Simulation summary

[r2SCAN] AlFe14V in Cmmm, orthorhombic: net magnetization = 2.10 μB per atom
[r²SCAN+U] Cl2FFe in Pnna, orthorhombic: net magnetization = 0.00 μB per atom
[r²SCAN+rVV10] CuCdCl4·4H2O in P-1, triclinic: net magnetization = 0.00 μB per atom
[r2SCAN] Gd5Si4 in Pnma, orthorhombic: net magnetization = 4.22 μB per atom; vs experimental value: saturation moment per atom = 4.02 μB (orthorhombic)
[r²SCAN+U] K2O4PuSr in P2/m, monoclinic: net magnetization = 0.00 μB per atom
[r2SCAN] Ag2CeSi2 in I4/mmm, tetragonal: net magnetization = 0.00 μB per atom
[r²SCAN+rVV10] K2Pu2S6U in C2/m, monoclinic: net magnetization = 1.09 μB per atom
[r2SCAN] ZrTi2Co9 in R-3m: net magnetization = 0.90 μB per atom